First-principles data

According to HSE, cubic Mo₄GaTe₄Se₄ (space group F4̄3m) (under biaxial strain of -1.5% in the (001) plane) has a maximum spin magnetic moment on a single atom of 0.236 μ_B.
According to PBE+U, monoclinic Mn₂Cu₃CoO₆ (space group C2/m) has a maximum spin magnetic moment on a single atom of 3.980 μ_B.
According to HSEsol, rhombohedral KMoBr₆ (space group R3̄m) (lattice parameters set to RbMoBr₆ values) has a maximum spin magnetic moment on a single atom of 0.927 μ_B.
According to PBEsol+U+SOC, M-GdNbO₄ (+3% (001) biaxial strain, out-of-plane dimension fixed) has a maximum spin magnetic moment on a single atom of 6.810 μ_B and a magnitude of the largest atomic orbital magnetic moment of 0.008 μ_B.
According to HSE, monoclinic Cu₂Co₂TeO₆ (space group C2/m) has a maximum spin magnetic moment on a single atom of 2.710 μ_B.
According to GGA-PBEsol, tetragonal Gd₂MoO₆ (space group I4̄2m) (at p = 16 GPa) has a maximum spin magnetic moment on a single atom of 6.771 μ_B.
According to rMS-RPBEl, monoclinic MnTi₂Se₄ (space group C2/m) (↑↑ spin arrangement) has a maximum spin magnetic moment on a single atom of 3.932 μ_B.
According to r²SCAN, tetragonal Sr₂HfNiO₆ (space group P4/mmm) has a maximum spin magnetic moment on a single atom of 0.669 μ_B.